Simulation summary

- tetragonal Ti₂FeIr (P4/mmm): r2SCAN bulk modulus 191 GPa
- rhombohedral MnB₂TiO₆ (R-3): LDA calculated widest gap near the Fermi level 1.100 eV, calculated gap between filled and empty levels 1.100 eV